Formula; Symmetry; Case; Method; Remark; Isotropic ⁹¹Zr hyperfine coupling a [MHz]
m-zirconia; -; strontium substituting for zirconium complexed with nitrogen substituting for oxygen (Sr_Zr–N_O), charge +2, spin 1/2, on the O site with 3 Zr at a mean 2.09 Å, about C1 symmetry, nucleus: Zr with 6 O at 2.07 to 2.20 Å and 1 N at 2.41 Å, 2.41 Å from the atom with the most spin; PBEsol on HSE06 geometries; "the isotropic part is numerically unsure by about 3 MHz; the isotropic part lacks core polarization"; 6.05
HfZrO4; Pc; Co on Hf's site, polar orthorhombic phase, Hf and Zr in alternate (001) planes, charge -3, spin 1, about C1 symmetry, nucleus: Zr with 7 O at 1.97 to 2.29 Å, 3.15 Å from the atom with the most spin; PBEsol on HSE06 geometries; "hardly checked against measurements for such a metal; the isotropic part is numerically unsure by about 3 MHz; the isotropic part lacks core polarization"; -0.95